| Compound | Symmetry | Functional | Formation energy referenced to the P2/m phases of Sc$_5$AlN$_6$ and In$_5$AlN$_6$ [meV per atom] |
|---|---|---|---|
| AlIn$_3$Sc$_2$N$_6$ | P2/m | DFT-PBEsol | 50.57 |